| Crystal | Space group | Functional | Result |
|---|---|---|---|
| Hg(HF)2(AsF6)2 | P-1 | r2SCAN+rVV10 | mean on site force constant (Hg) 133 N/m; mean on site force constant (As) 821 N/m; mean on site force constant (H) 229 N/m; mean on site force constant (F) 203 N/m |
| PtCuAgO<sub>4</sub> | C2/m | r2SCAN | mean on site force constant (Ag) 95 N/m; mean on site force constant (Cu) 275 N/m; mean on site force constant (Pt) 633 N/m; mean on site force constant (O) 215 N/m |
| germanium ditelluride | I-42d | r2SCAN+rVV10 | mean on site force constant (Ge) 161 N/m; mean on site force constant (Te) 93 N/m |
| LuAu2 | I4/mmm | r2SCAN | mean on site force constant (Lu) 133 N/m; mean on site force constant (Au) 83 N/m |
| perovskite cesium calcium hydride | - | r2SCAN | mean on site force constant (Cs) 33 N/m; mean on site force constant (Ca) 88 N/m; mean on site force constant (H) 35 N/m |
| CaNiRuO6 | C2 | r2SCAN+U | mean on site force constant (Ca) 90 N/m; mean on site force constant (Ni) 529 N/m; mean on site force constant (Ru) 495 N/m; mean on site force constant (O) 210 N/m |
| γ-manganese sulfide | P6<sub>3</sub>mc | r2SCAN | mean on site force constant (Mn) 110 N/m; mean on site force constant (S) 129 N/m |
| Chevrel-phase Mo<sub>3</sub>S<sub>4</sub> | - | r2SCAN | mean on site force constant (Mo) 268 N/m; mean on site force constant (S) 172 N/m |
| spinel manganese gallate | - | r2SCAN+U | mean on site force constant (Mn) 182 N/m; mean on site force constant (Ga) 273 N/m; mean on site force constant (O) 220 N/m |
| Sc<sub>5</sub>Ge<sub>4</sub> | Pnma | r2SCAN | mean on site force constant (Sc) 108 N/m; mean on site force constant (Ge) 112 N/m |
| Ga<sub>2</sub>ZnTeSe<sub>3</sub> | P1 | r2SCAN+rVV10 | mean on site force constant (Zn) 94 N/m; mean on site force constant (Ga) 150 N/m; mean on site force constant (Te) 131 N/m; mean on site force constant (Se) 130 N/m |
| TiGa<sub>4</sub>O<sub>8</sub> | C2/m | r2SCAN | mean on site force constant (Ga) 323 N/m; mean on site force constant (Ti) 324 N/m; mean on site force constant (O) 251 N/m |
| K2Y4Cu4Se9 | C2/m | r2SCAN | mean on site force constant (K) 30 N/m; mean on site force constant (Y) 115 N/m; mean on site force constant (Cu) 49 N/m; mean on site force constant (Se) 104 N/m |
| Au<sub>2</sub>AgO<sub>4</sub> | I4<sub>1</sub>/a | r2SCAN | mean on site force constant (Ag) 134 N/m; mean on site force constant (Au) 465 N/m; mean on site force constant (O) 218 N/m |
| cubic Sn<sub>2</sub>K<sub>2</sub>O<sub>3</sub> | - | r2SCAN | mean on site force constant (K) 39 N/m; mean on site force constant (Sn) 241 N/m; mean on site force constant (O) 140 N/m |
| Sn<sub>4</sub>S<sub>5</sub> | I4/m | r2SCAN+rVV10 | mean on site force constant (Sn) 70 N/m; mean on site force constant (S) 52 N/m |
| Ru<sub>4</sub>Si<sub>3</sub> | Pnma | r2SCAN | mean on site force constant (Ru) 245 N/m; mean on site force constant (Si) 163 N/m |
| V<sub>2</sub>Co<sub>2</sub>MgO<sub>8</sub> | C2/m | r2SCAN+U | mean on site force constant (Mg) 151 N/m; mean on site force constant (Co) 167 N/m; mean on site force constant (V) 740 N/m; mean on site force constant (O) 235 N/m |
| ordered Mg<sub>0.75</sub>Hg<sub>0.25</sub>Se | Pmn2<sub>1</sub> | r2SCAN+rVV10 | mean on site force constant (Mg) 98 N/m; mean on site force constant (Hg) 69 N/m; mean on site force constant (Se) 112 N/m |
| Ni<sub>7</sub>Sr<sub>9</sub>O<sub>21</sub> | R-3c | r2SCAN+U | mean on site force constant (Sr) 118 N/m; mean on site force constant (Ni) 453 N/m; mean on site force constant (O) 187 N/m |
| lanthanum(III) selenide | Pnma | r2SCAN+rVV10 | mean on site force constant (La) 111 N/m; mean on site force constant (Se) 86 N/m |
| CoMgSr<sub>3</sub>O<sub>6</sub> | C2/c | r2SCAN+U | mean on site force constant (Sr) 137 N/m; mean on site force constant (Mg) 150 N/m; mean on site force constant (Co) 493 N/m; mean on site force constant (O) 161 N/m |
| InCaBr<sub>3</sub> | Cmcm | r2SCAN+rVV10 | mean on site force constant (Ca) 82 N/m; mean on site force constant (In) 19 N/m; mean on site force constant (Br) 43 N/m |
| Ru<sub>2</sub>CoBa<sub>3</sub>O<sub>9</sub> | Cmcm | r2SCAN+U | mean on site force constant (Ba) 90 N/m; mean on site force constant (Co) 146 N/m; mean on site force constant (Ru) 556 N/m; mean on site force constant (O) 170 N/m |
| vacancy-ordered double perovskite cesium hexachloroplatinate | - | r2SCAN+rVV10 | mean on site force constant (Cs) 33 N/m; mean on site force constant (Pt) 422 N/m; mean on site force constant (Cl) 92 N/m |
| Ni<sub>2</sub>CaSi<sub>2</sub> | I4/mmm | r2SCAN | mean on site force constant (Ca) 98 N/m; mean on site force constant (Ni) 135 N/m; mean on site force constant (Si) 161 N/m |
| C<sub>8</sub>H<sub>12</sub>S<sub>2</sub> | Cmce | r2SCAN+rVV10 | mean on site force constant (C) 749 N/m; mean on site force constant (H) 223 N/m; mean on site force constant (S) 260 N/m |
| AlNaGe | P4/nmm | r2SCAN | mean on site force constant (Na) 28 N/m; mean on site force constant (Al) 110 N/m; mean on site force constant (Ge) 106 N/m |
| LiFePO4 | Pnma | r2SCAN+U | mean on site force constant (Li) 48 N/m; mean on site force constant (Fe) 162 N/m; mean on site force constant (P) 1005 N/m; mean on site force constant (O) 329 N/m |
| wurtzstannite MnCu<sub>2</sub>GeS<sub>4</sub> | - | r2SCAN | mean on site force constant (Cu) 65 N/m; mean on site force constant (Mn) 104 N/m; mean on site force constant (Ge) 234 N/m; mean on site force constant (S) 152 N/m |
| Tl<sub>2</sub>GeSe<sub>3</sub> | P-1 | r2SCAN+rVV10 | mean on site force constant (Tl) 24 N/m; mean on site force constant (Ge) 213 N/m; mean on site force constant (Se) 95 N/m |
| C<sub>10</sub>H<sub>8</sub>O<sub>6</sub>Zn | C2/c | r2SCAN+rVV10 | mean on site force constant (Zn) 172 N/m; mean on site force constant (H) 231 N/m; mean on site force constant (C) 800 N/m; mean on site force constant (O) 444 N/m |